Simulation summary

PET-OMat-S (machine-learned potential) gives In_Cd in CdPtF6 (space group R-3, #148) (site fraction 1/4) a substitution energy of -0.5 eV. optB88-vdW gives Sb_Se in MoReS3Se (space group P3m1, #156) (site fraction 1/4) (remark: doubtful: it includes the strain energy of another functional's geometry) a substitution energy of 0.0 eV.